DFT results

With transition-state theory on HSE06-D3(BJ)//r2SCAN+rVV10, we obtain for the reaction O-H* + SiH2I2 → O-SiH2I* + HI at a full inhibitor layer of (dimethylamino)trimethylsilane (bound by SiMe3(NMe2) + H* → SiC3H9* + C2H7N; 0.7 per nm²) on methylated a-SiO2 (SiOCH model) with 2.8 Si-CH3 and 1.4 OH per nm² (1.45 nm² slab cell, gas phase at 10 Pa) (remark: not checked against measurements; one patch of a glass that a learned potential made; the slab may have a lower form; with estimated vibrations) a Arrhenius activation energy of the reaction from the adsorbed state (400 °C) of 1.44 eV, a log10 of the rate constant of the reaction from the adsorbed state in s⁻¹ (400 °C) of 1.3, a log10 of the reverse rate constant in s⁻¹ (400 °C) of 3.9, a log10 of the rate constant of desorption of the gaseous product in s⁻¹ (400 °C) of 12.3 and a log10 of the reaction probability per collision (400 °C) of -10.7.